formula, space group, system, functional, remark, result
2H-BaNiO3, #194, "iron substitutional on nickel (Fe_Ni), 1 in 6", r2SCAN+rVV10, -, cell spin magnetic moment 2 μ_B; highest spin magnetic moment among all atomic sites 1.857 μ_B
ZrNi6Si4, #187, "aluminum substitutional on silicon (Al_Si) (6-fold site), 1 in 12", BEEF-vdW, -, substitution energy E_sub 0.3 eV
MgCd5SeTe5, #6, "phosphorus substitutional on tellurium (P_Te) (site 1 of 5), 1 in 10", r²SCAN, -, calculated width of the largest electronic gap close to E_F 1.257 eV; calculated ε(lowest unoccupied) − ε(highest occupied) 0.000 eV
K2NaGaAs2, -, "(010) film, about 7 Å thick, with Cs for the outermost K", HISS, -, E_vac − E_VBM 1.8 eV
Hf2MnPd9, P4/mmm, -, r²SCAN, -, average DOS within approximately ±0.4 eV of the Fermi level 0.437 states/eV per atom; spin polarization around the Fermi energy 2.29 %; highest spin magnetic moment among all atomic sites 4.354 μ_B
Sr2CdAs2, #36, "neutral cadmium vacancy (V_Cd), 30-atom cell, from the pure elements", PBEsol+D3(BJ), doubtful: it includes the strain energy of another functional's geometry, formation energy 2.5 eV
Mn2Ag2AlS6, C2/m, -, PET-OMat-S (machine-learned potential), -, formation energy from the elements -0.6 eV per atom
MgAg5Ga6, C2/m, -, PBEsol, -, average DOS within approximately ±0.4 eV of the Fermi level 0.319 states/eV per atom
Mg2SeI2, #166, -, rMS-RPBEl, -, calculated min. direct gap 3.547 eV
NiAsO4, #109, -, HISS, doubtful, average electron effective mass 1.88 m_0
chalcopyrite ZnSnAs2, #122, "hafnium substitutional on tin (Hf_Sn), 1 in 8", r²SCAN, -, lattice parameter a 5.869 Å; c-axis lattice parameter 11.74 Å; ⟨d⟩ from the doped site to its 4 NNs 2.588 Å; relative change in volume per atom -0.052 %
MnCr2GeSe6, #146, "neutral chromium vacancy (V_Cr) (site 2 of 2), 30-atom cell, from the pure elements", r²SCAN, -, formation energy 2.5 eV